1. Al$_{3}$Sn [Pm$\bar{3}$m, cubic]: DFT (PBEsol) ΔE$_{f}$ 0.12 eV/atom
2. KLi$_{2}$F$_{3}$ [I4/mmm, tetragonal]: hybrid DFT (HSE06) ΔE$_{f}$ -2.96 eV/atom
3. L12 TaRh$_{3}$ [Pm$\bar{3}$m, cubic]: DFT (r2SCAN) ΔE$_{f}$ -0.65 eV/atom
4. Na2Ga2STe3 [P3m1]: HSE06+D3(BJ) ΔE$_{f}$ -0.17 eV/atom
5. Ta$_{5}$Rh [C2/m, monoclinic]: hybrid DFT (HSE06) ΔE$_{f}$ -0.31 eV/atom
6. Au$_{2}$CdSiS$_{4}$ [Pmn2$_{1}$, orthorhombic]: DFT (PBEsol) ΔE$_{f}$ -0.35 eV/atom
7. IrCuAl$_{2}$ [Cmme, orthorhombic]: MS1 (remark: doubtful: it includes the strain energy of another functional's geometry) ΔE$_{f}$ -0.72 eV/atom
8. LuScBiTe [P1, triclinic]: PET-OMAD-S (machine-learned potential) ΔE$_{f}$ -0.91 eV/atom
9. MoW2Ru3Ni6 [C2/m]: GAM ΔE$_{f}$ 0.04 eV/atom
10. Na$_{2}$Pd$_{3}$Se$_{4}$ [Fmmm, orthorhombic]: r2SCAN+rVV10 ΔE$_{f}$ -0.64 eV/atom
11. Cu$_{2}$CdPbS$_{4}$ [I$\bar{4}$2m, tetragonal]: DFT (PBEsol) ΔE$_{f}$ -0.34 eV/atom
12. ordered Al$_{0.4}$Sc$_{0.6}$N [C2/m, monoclinic]: DFT (r2SCAN) ΔE$_{f}$ -1.79 eV/atom